Computed values

WCl5 on am-SiO2 with a surface Si-CH3 concentration of 4.1×10¹⁴ cm⁻² (coverage 0.69 per nm², intact) was studied in r2SCAN+rVV10 (remark: one small patch, and a learned potential made the glass), where its min. d(W–O), adsorbate W to surface O equals 2.45 Å and its largest W-Cl bond length change upon adsorption equals 0.038 Å.